First-principles data

orthorhombic RbO(011)/orthorhombic ZnSiN$_{2}$(100) by r²SCAN+rVV10 with HSE06 band edges -> valence offset (film less substrate) 2.26 eV, conduction offset (film less substrate) 0.875 eV
rhombohedral Sb$_{2}$Te$_{3}$(0001)/cubic GaP(111)B, fit 2 by r²SCAN+rVV10 with HSE06 band edges -> valence offset (film less substrate) 0.883 eV, conduction offset (film less substrate) -1.12 eV
cubic AgSbF$_{6}$(100)/cubic NaF(100) by r²SCAN+rVV10 with HSE06 band edges -> valence offset (film less substrate) 0.380 eV, conduction offset (film less substrate) -5.12 eV
olivine-type Ca$_{2}$GeO$_{4}$(101)/monoclinic Lu$_{2}$SiO$_{5}$(10$\bar{1}$) by r²SCAN+rVV10 with HSE06 band edges -> valence offset (film less substrate) -0.376 eV, conduction offset (film less substrate) -1.44 eV
orthorhombic MoO$_{3}$(100)/orthorhombic YCuS$_{2}$(101) by r²SCAN+rVV10 with HSE06 band edges -> valence offset (film less substrate) -2.56 eV, conduction offset (film less substrate) -2.00 eV
tetragonal SrWO$_{4}$(112)/orthorhombic SrH$_{2}$(100) by r²SCAN+rVV10 with HSE06 band edges -> valence offset (film less substrate) -2.64 eV, conduction offset (film less substrate) -0.901 eV
rhombohedral NaErS$_{2}$(10$\bar{1}$1)/orthorhombic MoO$_{3}$(100) by r²SCAN+rVV10 with HSE06 band edges (remark: 4f levels left out) -> valence offset (film less substrate) 2.64 eV, conduction offset (film less substrate) 2.58 eV
R-3 YI3(0001) on Fd-3m Si(111) by r²SCAN+rVV10 with HSE06 band edges -> valence offset (film less substrate) -1.65 eV, conduction offset (film less substrate) 0.614 eV
NaCl-type LuN(100)/monoclinic BiVO$_{4}$(010) by r²SCAN+rVV10 with HSE06 band edges -> valence offset (film less substrate) 2.88 eV, conduction offset (film less substrate) 0.804 eV
F-43m GaSb(110) on P213 FeSi(110) by r²SCAN+rVV10 with HSE06 band edges -> valence offset (film less substrate) 0.323 eV, conduction offset (film less substrate) -0.519 eV
tetragonal SnO(001)/cubic Rb$_{3}$AuO(100) by r²SCAN+rVV10 with HSE06 band edges -> valence offset (film less substrate) 1.16 eV, conduction offset (film less substrate) 0.428 eV
Pa-3 PtP2(100) on Pmc21 InGaN2(100) [wurtzite (11-20)] by r²SCAN+rVV10 with HSE06 band edges -> valence offset (film less substrate) 1.67 eV, conduction offset (film less substrate) 1.84 eV
F-43m CdSe(110) on P-4m2 InGaAs2(100) [zincblende (110)] by r²SCAN+rVV10 with HSE06 band edges -> valence offset (film less substrate) -0.950 eV, conduction offset (film less substrate) -0.119 eV
orthorhombic BiF$_{3}$(101)/orthorhombic YF$_{3}$(101) by r²SCAN+rVV10 with HSE06 band edges -> valence offset (film less substrate) 1.22 eV, conduction offset (film less substrate) -3.33 eV
trigonal Nd$_{2}$O$_{2}$S(01$\bar{1}$1)/cubic Si(100) by r²SCAN+rVV10 with HSE06 band edges (remark: 4f levels left out) -> valence offset (film less substrate) -2.38 eV, conduction offset (film less substrate) 0.401 eV
delafossite CuCrO$_{2}$(1$\bar{1}$02)/tetragonal SrHCl(001) by r²SCAN+rVV10 with HSE06 band edges -> valence offset (film less substrate) 1.26 eV, conduction offset (film less substrate) -0.522 eV